DFT results

We ran HISS on H at an interstitial site in amorphous InGaZnO4 formed by cooling at 270 K/ps (simulation cell of 168 atoms, sample ID 2, Fermi level at the conduction band bottom, energies vs. ½H2) (remark: a learned potential made the glass; not checked against measurements) and found that its formation energy at the most stable site (charge +1) is -0.61 eV and its formation energy at the most stable site (charge -1, counting only the hydride at -1) is 0.26 eV.